Formula; Theory; Remark; Result; experiment
chalcopyrite MgGeAs2(110)/tetragonal CdGeAs2(110) heterostructure, coincidence cell 3; r2SCAN+rVV10; this method missed its lab check; "valence band offset ΔE_v (positive if lower in the substrate) -0.27 eV; conduction band offset ΔE_c (positive if lower in the substrate) 0.82 eV"; -
F-43m InP(110) on P-4m2 InGaP2(100) [zincblende (110)]; DFT-HSE06; not checked against measurements; "valence band offset ΔE_v (positive if lower in the substrate) 0.03 eV; conduction band offset ΔE_c (positive if lower in the substrate) -0.38 eV"; -
Cmc21 Bi2GeO5(110) on Pnma CaZrO3(100); r2SCAN+rVV10 with HSE06 band edges; -; valence band offset ΔE_v (positive if lower in the substrate) 0.73 eV; -
orthorhombic SrCO3(101)/cubic C(100) heterostructure; r2SCAN+rVV10 with HSE06 band edges; -; "valence band offset ΔE_v (positive if lower in the substrate) -2.49 eV; conduction band offset ΔE_c (positive if lower in the substrate) -1.40 eV"; -
tetragonal InGaAs2(112) [zincblende (110)]/cubic AlAs(110) heterostructure; r2SCAN+rVV10; not checked against measurements; "valence band offset ΔE_v (positive if lower in the substrate) 0.65 eV; conduction band offset ΔE_c (positive if lower in the substrate) -0.79 eV"; -
orthorhombic InS(101)/t-HfO2(101) heterostructure; r2SCAN+rVV10 with HSE06 band edges; -; "valence band offset ΔE_v (positive if lower in the substrate) 2.53 eV; conduction band offset ΔE_c (positive if lower in the substrate) -1.89 eV"; -
Ia-3 In2O3(100) on Fm-3m PrN(100); r2SCAN+rVV10 with HSE06 band edges; 4f levels left out; "valence band offset ΔE_v (positive if lower in the substrate) -2.98 eV; conduction band offset ΔE_c (positive if lower in the substrate) -0.79 eV"; -
F-43m BeTe(110) on P-4m2 Si3Ge(112) [diamond structure (110)]; DFT-HSE06; not checked against measurements; "valence band offset ΔE_v (positive if lower in the substrate) -0.50 eV; conduction band offset ΔE_c (positive if lower in the substrate) 1.04 eV"; -
cubic CdS(110)/cubic CuI(110) heterostructure; r2SCAN+rVV10; not checked against measurements; "valence band offset ΔE_v (positive if lower in the substrate) -1.63 eV; conduction band offset ΔE_c (positive if lower in the substrate) -1.65 eV"; -
cubic Ge(110)/tetragonal AlInP2(112) [zincblende (110)] heterostructure, coincidence cell 2; r2SCAN+rVV10 with dielectric-dependent hybrid r2SCAN band edges; not checked against measurements; "valence band offset ΔE_v (positive if lower in the substrate) 1.33 eV; conduction band offset ΔE_c (positive if lower in the substrate) -0.43 eV"; -
cubic Si(110)/cubic La2Hf2O7(110) heterostructure; r2SCAN+rVV10 with HSE06 band edges; -; "valence band offset ΔE_v (positive if lower in the substrate) 3.26 eV; conduction band offset ΔE_c (positive if lower in the substrate) -1.53 eV"; the interface of Si with La2Hf2O7: valence band offset 2.4 eV (in size, film, internal photoemission), conduction band offset 2.1 eV (in size, film, internal photoemission)
tetragonal InGaP2(112) [zincblende (110)]/tetragonal AlInP2(112) [zincblende (110)] heterostructure, coincidence cell 2; r2SCAN+rVV10 with HSE06 band edges; not checked against measurements; "valence band offset ΔE_v (positive if lower in the substrate) 0.29 eV; conduction band offset ΔE_c (positive if lower in the substrate) -0.11 eV"; -
I-42d MgGeAs2(101) on I-42d AgGaSe2(101), fit 2; r2SCAN+rVV10 with dielectric-dependent hybrid r2SCAN band edges; this method missed its lab check; "valence band offset ΔE_v (positive if lower in the substrate) 0.45 eV; conduction band offset ΔE_c (positive if lower in the substrate) 0.53 eV"; -
cubic GaN(100)/hexagonal BaAgP(10-10) heterostructure; r2SCAN+rVV10 with HSE06 band edges; -; "valence band offset ΔE_v (positive if lower in the substrate) -2.11 eV; conduction band offset ΔE_c (positive if lower in the substrate) 0.16 eV"; -
tetragonal CuInS2(110)/tetragonal AlInP2(112) [zincblende (110)] heterostructure, coincidence cell 2; r2SCAN+rVV10; not checked against measurements; "valence band offset ΔE_v (positive if lower in the substrate) 0.48 eV; conduction band offset ΔE_c (positive if lower in the substrate) -0.97 eV"; -
F-43m SiGe(110) on Fd-3m Si(110), fit 2; r2SCAN+rVV10 with HSE06 band edges; this method missed its lab check; "valence band offset ΔE_v (positive if lower in the substrate) 0.42 eV; conduction band offset ΔE_c (positive if lower in the substrate) 0.32 eV"; the interface of Si with Si0.5Ge0.5: valence band offset 240 meV (Si0.5Ge0.5's edge is the higher, film, strained, on Si0.75Ge0.25 buffer, error 60 meV, in situ x-ray photoemission), conduction band offset 185 meV (Si0.5Ge0.5's edge is the higher, film, 298 K, strain-symmetrized superlattice, I-V transport)
monoclinic As2Te3(201)/tetragonal CuInSe2(110) heterostructure; r2SCAN+rVV10 with HSE06 band edges; -; "valence band offset ΔE_v (positive if lower in the substrate) -0.05 eV; conduction band offset ΔE_c (positive if lower in the substrate) -0.13 eV"; -
tetragonal Sr3Ti2O7(001)/tetragonal InGaSb2(001) [zincblende (100)] heterostructure; r2SCAN+rVV10 with HSE06 band edges; -; "valence band offset ΔE_v (positive if lower in the substrate) -3.26 eV; conduction band offset ΔE_c (positive if lower in the substrate) 0.08 eV"; -
wurtz-stannite AgCd2GaS4(100)/B1 CdO(100) heterostructure; r2SCAN+rVV10 with HSE06 band edges; -; "valence band offset ΔE_v (positive if lower in the substrate) 0.36 eV; conduction band offset ΔE_c (positive if lower in the substrate) 1.71 eV"; -
ε-GaSe(0001)/orthorhombic CsO(010) heterostructure; r2SCAN+rVV10 with HSE06 band edges; -; "valence band offset ΔE_v (positive if lower in the substrate) -0.89 eV; conduction band offset ΔE_c (positive if lower in the substrate) -2.34 eV"; -
tetragonal AlGaAs2(100) [zincblende (110)]/rhombohedral CaSnF6(01-12) heterostructure; r2SCAN+rVV10 with HSE06 band edges; -; "valence band offset ΔE_v (positive if lower in the substrate) 6.61 eV; conduction band offset ΔE_c (positive if lower in the substrate) 0.39 eV"; -
F-43m AlSb(110) on F-43m InAs(110); DFT-HSE06; -; valence band offset ΔE_v (positive if lower in the substrate) 0.29 eV; the interface of InAs with AlSb: valence band offset 0.11 eV (AlSb's edge is the higher, 300 K)
F-43m BeTe(110) on I-42d ZnSiAs2(110); DFT-HSE06; not checked against measurements; "valence band offset ΔE_v (positive if lower in the substrate) -0.04 eV; conduction band offset ΔE_c (positive if lower in the substrate) 0.65 eV"; -
rhombohedral GaBO3(10-11)/hexagonal Na3P(10-10) heterostructure; r2SCAN+rVV10 with HSE06 band edges; -; "valence band offset ΔE_v (positive if lower in the substrate) -4.47 eV; conduction band offset ΔE_c (positive if lower in the substrate) 0.68 eV"; -